Simulation summary

DFT (PBEsol) run on VTaSe4 (P2/c) finished: ⟨d⟩ from the Se site to its 3 NNs = 2.509 angstrom
r²SCAN+D3(BJ) run on AgC2Se2O6F6 (P-1) (remark: doubtful: two programs disagree under rev-vdW-DF2) finished: ⟨d⟩ from the Se site to its 3 NNs = 1.644 angstrom